Calculated properties

According to r2SCAN+rVV10, AgTe2I (P2_1, monoclinic) has a crystallographic density Dx of 6.00 g cm⁻³, a formation energy with respect to competing phases of 10 meV per atom and a cohesion energy of 2.55 eV per atom. At the r²SCAN level, iron nickel arsenide (Fe3NiAs2) (I-42d, tetragonal) shows a cell volume per atom of 14.0 Å³ per atom. According to G₀W₀@r2SCAN, Cs2SiH2Br4 (I4/mmm, tetragonal) has a theoretical difference between the direct and fundamental G0W0 band gaps without excitonic effects of 0.08 eV. At the r2SCAN+rVV10 level, NaZrO(PO4) (C2/c, monoclinic) shows a crystallographic density Dx of 3.71 g cm⁻³ and a cohesion energy of 6.09 eV per atom.